Crystal, Space group, Case, Functional, Remark, Result
AlZr2NbO8, "I-4, tetragonal", under uniaxial strain of -3% in the [001] direction, GGA-PBEsol, -, cell volume per atom 10.3 Å³/atom
FeTaS4, "Cmmm, orthorhombic", -, MACE-MPA-0 (machine-learned potential), -, E_form -0.58 eV/atom
Co2Hg3Tl, "Fd-3m, cubic", -, GGA-PBE, -, net magnetization 0.45 Bohr magnetons per atom
EuCrBC, Pmmn, -, PBE+U, -, maximum site-projected spin moment 6.700 μB
CoNi2Si6, P-3m1, -2.4% uniaxial strain along [0001], SevenNet-0 (machine-learned potential), -, total energy per atom referenced to zero strain 2.470 meV/atom; uniaxial tensile stress (negative in compression) -2.495 GPa
LiOH, R3m, -3% uniaxial strain along [0001], GGA-PBEsol, doubtful, shortest O–X distance (X in the first shell) 0.983 Å; maximum distance from O to its first-shell neighbors 0.983 Å
Ti3Ni5, "Im-3m, cubic", -, SevenNet-l3i5 (machine-learned potential), -, cell volume per atom 12.5 Å³/atom
TiV2NbO8, "C2/m, monoclinic", (010) plane strained biaxially by +1%, GGA-PBEsol, -, N(E) within ~0.4 eV of EF 0.481 states/eV per atom; spin polarization around the Fermi energy 90.26 %; maximum site-projected spin moment 1.327 μB
PbSi5C5Sn, "P3m1, trigonal", P = 4 GPa, rev-vdW-DF2, -, cell volume per atom 13.1 Å³/atom
ZrSe2, -, "sheet, on the lattice of SnSe2", GGA-PBE, -, valence band maximum below the vacuum level 5.78 eV
W2S3Se, P2/m, -, PET-OMat-S+D3(BJ) (machine-learned potential), -, E_form -0.85 eV/atom
NiCo3Si8, R-3m, at 4 GPa, PET-MAD-S 1.6 (machine-learned potential), -, cell volume per atom 12.3 Å³/atom
stannite-type silver zinc tin sulfide, -, (100) plane strained biaxially by +1.6%, PET-OMAD-S (machine-learned potential), -, cell volume per atom 22.4 Å³/atom
ordered In0.5Al0.5ScO3, "R3, rhombohedral", -, LDA, doubtful: it includes the strain energy of another functional's geometry, E_form -3.21 eV/atom
WMoO6, P4/nmm, "+1% biaxial strain in the (110) plane, other dimensions held", GGA-PBEsol, without LO-TO splitting, top zone-centre optical mode 1026 1/cm
HfZr2S3Se3, "P3m1, trigonal", -, r2SCAN+D3(BJ), -, cell volume per atom 23.9 Å³/atom